- orthorhombic Cu₂AgPS₄ in Pmn2₁, No. 31, +0.8% biaxial strain in the (001) plane: DFT-PBEsol calculated E_gap 1.1 eV
- orthorhombic aluminum niobate in Pnc2, No. 30, +2.4% uniaxial strain along [100]: vdW-DF-cx calculated E_gap 3.0 eV
- HfSe2I2 in C2/m: RS-DDH calculated E_gap 2.3 eV
- tetragonal Sn₃RhLa in I4mm, No. 107: DFT-r2SCAN calculated E_gap 0.0 eV
- monoclinic MnCd₂I₂Cl₄ in C2/m, No. 12: DSH calculated E_gap 4.7 eV
- monoclinic Al₃GaN₃As in Pm, No. 6, +1.6% uniaxial strain along [100]: r²SCAN+D4 calculated E_gap 0.0 eV
- tetragonal AlGa₃In₄As₈ in P4̄m2, No. 115, on the lattice of In4Ga3AlSb8: sX-LDA calculated E_gap 0.0 eV
- monoclinic Al₂Ca₆C in C2/m, No. 12: HSE12s calculated E_gap 0.0 eV
- trigonal Al₂Ga₂N₃P in P3m1, No. 156: DFT-HSE06 calculated E_gap 0.0 eV
- tetragonal RhW in P4/nmm, No. 129, on the lattice of WAg: MS1 calculated E_gap 0.0 eV [measured: unstrained RhW (phase not stated): band gap = 0 eV (a metal, no gap)]
- TiRu5 in Cmmm: r²SCAN+SOC calculated E_gap 0.0 eV
- tetragonal Li₂AgPS₄ in I4̄2m, No. 121, +2.25% shear strain between [100] and [001]: DFT-HSE06 calculated E_gap 3.3 eV